rhombohedral BaTiO3 in R3m was studied in GW (G₀W₀@PBE), where its calculated energy band gap equals 4.2 eV. In experiments on BaTiO3 (P4mm), the band gap is 3.23 eV.